Simulation summary

| compound | space group | system | theory | remark | formation energy E_f [eV] |
|---|---|---|---|---|---|
| Mg4RhPd2Ag | R-3m | neutral Ag-on-Pd antisite, 32-atom cell, from the pure elements | r2SCAN | - | 1.10 |
| Hf3Au2Al | No. 227 | Au_Al^0 center, 24-atom cell, from the pure elements | r2SCAN | - | 0.94 |
| Cu4TlS3 | P4/mmm | neutral Cu interstitial, 32-atom cell, from the pure elements | r2SCAN | - | 0.61 |
| Sc2Ga2GeO8 | No. 12 | Sc_Ga^0 center, 26-atom cell, from the pure elements | r2SCAN | - | -4.18 |
| GeSi2C2Sn | No. 1 | Va_C^0 center (site 1 of 3), 24-atom cell, from the pure elements | PBEsol | - | -1.15 |
| CoAu2CuSn4 | P3m1 | neutral Au vacancy (next to 1 Au, 1 Cu and 6 Sn), 32-atom cell, from the pure elements | r2SCAN+SOC | doubtful: it includes the strain energy of another functional's geometry | 0.85 |
| Ca2ScAg3 | No. 123 | Sc_i^0 center, 24-atom cell, from the pure elements | PET-OMAD-S (machine-learned potential) | - | 2.92 |
| TiNb5C3 | No. 146 | Va_C^0 center, 36-atom cell, from the pure elements | SevenNet-0 (machine-learned potential) | - | 1.82 |
| CaNi2Ga2 | I4/mmm | neutral Ni vacancy, 25-atom cell, from the pure elements | r2SCAN | - | 0.83 |
| Ta2Sn3Se10 | No. 2 | Va_Ta^0 center, 30-atom cell, from the pure elements | GAM | doubtful: it includes the strain energy of another functional's geometry | 2.06 |
| Zn3Se2Te | P3m1 | neutral Te-on-Se antisite (site 1 of 2), 24-atom cell, from the pure elements | MACE-MPA-0 (machine-learned potential) | - | 0.52 |
| MgZnMo2N4 | No. 164 | Va_N^0 center (next to 3 Mg and 3 Mo), 32-atom cell, from the pure elements | BEEF-vdW | - | 3.25 |